formula; space group; case; method; remark; result
amorphous In-Zn-O with In:Zn = 2:1; -; "In atom (bonded to 5 O; 3.64 Å from the defect) at interstitial H (charge +1; as a hydroxyl; nearest metals Zn at 2.3 Å, In at 2.6 Å, In at 2.7 Å, In at 2.8 Å and In at 3.0 Å)"; DFT-r2SCAN; "not checked against measurements; a learned potential made the glass; without the cell's charged background, about 0.2 eV higher per unit of positive charge; with the core hole its sign may differ"; "In 1s binding energy shift without final-state effects, relative to the In average in the defect-free film 0.29 eV; In 1s binding energy shift in the initial-state approximation, relative to the same atom without the defect 0.28 eV"
amorphous SiO2 with 4.1 × 10¹⁴ F atoms/cm²; -; etch step (*O)3SiF + CF2(g) → (*O)2SiF-CF2-*O (CF2 inserting into the Si-O back bond), at a site with one Si that starts bonded to F at 1.56, O at 1.61, O at 1.62 and O at 1.64 Å, whose 1.62 Å bond breaks, 1.45 nm² cell; RPBE//r²SCAN+rVV10; "not checked against measurements; one patch of a glass that a learned potential made; one site of one small amorphous model; the surface is metastable, as it has a lower form"; "initial-state adsorption energy Ead (negative for binding) 0.28 eV; ΔE_rxn from isolated reactants to product -0.96 eV"
Ni3Al; Pm-3m; L12 structure, in tension along [111], other stresses relaxed; DFT-PBEsol; -; "lowest phonon frequency at 7.5% tensile strain (small-supercell wavevectors, translational modes excluded, negative if imaginary) 2.93 THz; lowest phonon frequency at 10% tensile strain (small-supercell wavevectors, translational modes excluded, negative if imaginary) 1.90 THz"
amorphous Ga-Zn-O with Ga:Zn = 1:5; -; "O atom (bonded to 1 Ga and 3 Zn; 2.92 Å from the defect) at interstitial H (charge +1; as a hydroxyl; nearest metals Ga at 2.4 Å, Zn at 2.4 Å, Zn at 2.5 Å, Ga at 2.6 Å and Zn at 2.7 Å)"; DFT-r2SCAN; "such values missed their lab check; a learned potential made the glass"; "¹⁷O quadrupolar coupling constant C_Q -2.19 MHz; EFG tensor asymmetry 0.39"